Calculated properties

Task: estimate the r2SCAN+rVV10 result for a (11-20)-oriented surface of magnesium zinc telluride (MgZn2Te3) in #156 (8.9 Å film).
Answer: EA 3.1 eV